First-principles data

Crystal, Case, Functional, H-N distance at the transition state (a bond that the reaction forms) [Å], O-H distance at the transition state (a bond that the reaction breaks) [Å], Zr-N distance at the transition state (a bond that the reaction breaks) [Å], Lower bound on the transition state's imaginary frequency [cm-1]
"hydroxylated monoclinic HfO2(001), with 7.6 bridging OH per nm²", "reaction O-H* + O-Zr(NMe2)3* → (O)2Zr(NMe2)2* + HNMe2 (later ligand exchange; following O-H* + Zr(NMe2)4 → O-Zr(NMe2)3* + HNMe2; the grafted Zr is bonded to two O and one OH of the surface), 1.06 nm² cell", r2SCAN+rVV10, 1.52, 1.10, 2.20, 521